Calculated properties

crystal & space group & method & result \\
\hline
C5H5N3O4 & P21/c & r2SCAN+rVV10 shifted to the HSE06 gap & n_∞ 1.81; high-frequency dielectric constant 3.29; n at 589 nm 1.88; double refraction at long wavelengths 0.280; Δn(589 nm) 0.304; Abbe value 16 \\
Rb2Pb2Te2Se & C2/m & r2SCAN+rVV10 shifted to the HSE06 gap & n_∞ 2.70; high-frequency dielectric constant 7.31; n at 589 nm 3.37; double refraction at long wavelengths 0.482; Δn(589 nm) 0.948; lowest photon energy with direct absorption coefficient α_dir ≥ 1 μm⁻¹ 1.46 eV \\
Th2NpN5 & C2/c & r2SCAN shifted to the HSE06 gap with spin–orbit coupling & n_∞ 2.97; high-frequency dielectric constant 8.81; n at 589 nm 3.36; double refraction at long wavelengths 0.162; Δn(589 nm) 0.202; lowest photon energy with direct absorption coefficient α_dir ≥ 1 μm⁻¹ 1.69 eV \\
LiLaW2O8 & P-1 & r2SCAN shifted to the HSE06 gap & n_∞ 2.04; high-frequency dielectric constant 4.15; n at 589 nm 2.08; double refraction at long wavelengths 0.076; Δn(589 nm) 0.085; Abbe value 31 \\
GaSI & Pca21 & r2SCAN shifted to the HSE06 gap with spin–orbit coupling & n_∞ 2.21; high-frequency dielectric constant 4.90; n at 589 nm 2.33; double refraction at long wavelengths 0.186; Δn(589 nm) 0.226; Abbe value 13 \\
ordered W0.25Mo0.75Te0.5Se1.5 & P3m1 & r2SCAN+rVV10 shifted to the HSE06 gap & n_∞ 3.71; high-frequency dielectric constant 13.7; n at 589 nm 4.34; double refraction at long wavelengths 0.787; Δn(589 nm) 1.062; lowest photon energy with direct absorption coefficient α_dir ≥ 1 μm⁻¹ 1.48 eV \\
CaGe3Br8 & R-3m & r2SCAN+rVV10 shifted to the HSE06 gap & n_∞ 2.25; high-frequency dielectric constant 5.08; n at 589 nm 2.38; double refraction at long wavelengths 0.083; Δn(589 nm) 0.098; Abbe value 14 \\
C8H7NO3 & Pc & r2SCAN+rVV10 shifted to the HSE06 gap & n_∞ 1.83; high-frequency dielectric constant 3.35; n at 589 nm 1.90; double refraction at long wavelengths 0.442; Δn(589 nm) 0.536; Abbe value 15 \\
BaAg2SnSe2S2 & C2 & r2SCAN+rVV10 shifted to the HSE06 gap & n_∞ 2.56; high-frequency dielectric constant 6.53; n at 589 nm 2.81; double refraction at long wavelengths 0.179; Δn(589 nm) 0.276; lowest photon energy with direct absorption coefficient α_dir ≥ 1 μm⁻¹ 2.38 eV \\
Rb2Y2TiSe6 & C2/m & r2SCAN+rVV10 shifted to the HSE06 gap & n_∞ 2.48; high-frequency dielectric constant 6.15; n at 589 nm 3.22; double refraction at long wavelengths 0.287; Δn(589 nm) 0.964; lowest photon energy with direct absorption coefficient α_dir ≥ 1 μm⁻¹ 1.97 eV \\
dibismuth trimolybdenum dodecaoxide & C2/c & r2SCAN shifted to the HSE06 gap & n_∞ 2.28; high-frequency dielectric constant 5.21; n at 589 nm 2.38; double refraction at long wavelengths 0.130; Δn(589 nm) 0.156; Abbe value 18 \\
CuHg2AlTe4 & Pmn21 & r2SCAN+rVV10 shifted to the HSE06 gap & n_∞ 3.11; high-frequency dielectric constant 9.66; n at 589 nm 3.70; double refraction at long wavelengths 0.082; Δn(589 nm) 0.191; lowest photon energy with direct absorption coefficient α_dir ≥ 1 μm⁻¹ 1.10 eV \\